Computed values

LaPt₂Al₅ in Immm | r2SCAN | interband ε2 (0.5 eV) 34 | interband ε2 (0.75 eV) 29 | interband ε2 (1 eV) 32 | interband ε2 (1.25 eV) 23 | interband ε2 (1.5 eV) 21 | interband ε2 (2 eV) 23
DyMnCu₄P₃ in Pnma | r2SCAN | electrons per atom (filled shells, Dy 5d) 2.4 | electrons per atom (filled shells, Mn 3d) 5.6 | band centre from the Fermi level (filled shells, Mn 3d) -3.53 eV | electrons per atom (filled shells, Cu 3d) 9.7 | band centre from the Fermi level (filled shells, Cu 3d) -3.94 eV | electrons per atom (filled shells, P 3p) 4.2
LiCaPt₂Si₂ in P3̄m1 | r2SCAN | electrons per atom (filled shells, Pt 5d) 9.1 | band centre from the Fermi level (filled shells, Pt 5d) -4.07 eV | electrons per atom (filled shells, Si 3p) 3.1 | band centre from the Fermi level (filled shells, Si 3p) -3.70 eV
Mg₅Al₂ in Ibam | r2SCAN | unscreened plasma energy of free electrons 5.48 eV | least unscreened plasma energy over polarisations 5.22 eV | lowest plasmon 12.17 eV | plasmonic quality −ε1/ε2 at 633 nm 1.0 | sunlight absorbed by an opaque piece 22 % | daylight through a 10 nm film 12 %